{"formula": "Ta6Ru7", "sg": "R-3m", "case": "(10-11) surface, 8.7 Å film", "xc": "HSE06", "calculated electronic band gap [eV]": 0.00}
{"formula": "Au-Zn-Al compound Au8ZnAl2", "sg": "No. 2", "case": "(001) facet, 13.2 Å film", "xc": "r²SCAN", "remark": "doubtful: it includes the strain energy of another functional's geometry", "surface formation energy [J/m^2]": 0.90}
{"formula": "Zr3Fe2Cu", "sg": "P4/mmm", "xc": "r²SCAN", "V/N [Å³ per atom]": 16.2}
{"formula": "Sn2Te3 (tin telluride)", "sg": "No. 166", "case": "substitutional phosphorus on the tellurium site (P_Te) (3-fold site), 1 in 21", "xc": "rVV10", "remark": "doubtful", "DOS near EF (about ±0.4 eV) [states/eV per atom]": 0.552}
{"formula": "Ba-Zn-Al compound BaZn2Al", "sg": "No. 166", "case": "neutral aluminum on the zinc site (Al_Zn), 32-atom cell", "xc": "N12", "DOS near EF (about ±0.4 eV) [states/eV per atom]": 0.618}
{"formula": "CdAg2SiS2Se2", "sg": "No. 42", "xc": "PET-OMAD-S (machine-learned potential)", "V/N [Å³ per atom]": 23.2}
{"formula": "Co-Ni-Cu compound Co2Ni3Cu", "sg": "No. 164", "xc": "EAM (force field)", "Hill-averaged shear modulus GH [GPa]": 75.17, "Hill Young's modulus EH [GPa]": 196.8, "single-crystal elastic constant C11 [GPa]": 298.1, "single-crystal elastic constant C12 [GPa]": 121.1, "single-crystal elastic constant C13 [GPa]": 96.94, "single-crystal elastic constant C33 [GPa]": 317.5}
{"formula": "Ti4GaC2S", "sg": "P-6m2", "xc": "HSE06", "DOS near EF (about ±0.2 eV) [states/eV per atom]": 0.203}